First-principles data

[PET-OMat-S (machine-learned potential)] SiGe [R-3m], biaxially strained by +3% in the (11-20) plane: volume = 23.1 Å³/atom
[DFT (PBEsol)] Ba2GeTe4 [P2_1/m]: hole effective mass (harmonic mean over directions) = 0.212 m_0, Γ-point frequency of the computational cell's topmost phonon branch = 230.0 1/cm
[PET-OMAD-S (machine-learned potential)] Mg6Ir2Au [P-3m1]: lowest optical phonon frequency at Γ (imaginary shown as negative) = 43.41 1/cm
[HSE06 hybrid DFT] NaZn2GaO4 [I-42m], +2% equibiaxial strain in (110), other strain components zero: calculated minimum direct band gap = 3.228 eV
[r2SCAN+rVV10] PdAuCoSn2 [P3m1]: formation energy = -0.09 eV per atom
[r2SCAN meta-GGA] Bi2O2Se [I4/mmm], uniaxial strain ε = +1% along [100]: calculated electronic band gap = 0.73 eV
[r2SCAN meta-GGA] SrAg4Zn [P-6m2]: volume = 21.1 Å³/atom
[HSE06 hybrid DFT] Co2C [Pnnm], +2.4% [100] uniaxial strain, lateral dimensions fixed: lowest optical phonon frequency at Γ (imaginary shown as negative) = 123.0 1/cm
[PET-OMAD-S (machine-learned potential)] Cd2AgAlTe4 [I-42m]: formation energy = -0.33 eV per atom
[PBEsol+DMFT] TiZnIn2 [P4/mmm]: largest persistent d-electron local moment in the paramagnet = 0.165 μB, largest instantaneous d-electron local moment = 1.709 μB, quasiparticle mass enhancement factor m*/mb = 1.195
[DFT (PBEsol)] TiVPd2Si4 [P4/mmm]: lowest optical phonon frequency at Γ (imaginary shown as negative) = 93.28 1/cm
[PET-OMat-S (machine-learned potential)] Au3Ni2In [P-6m2] (remark: without LO-TO splitting): highest phonon wavenumber at q = 0 (without LO–TO splitting) = 234 1/cm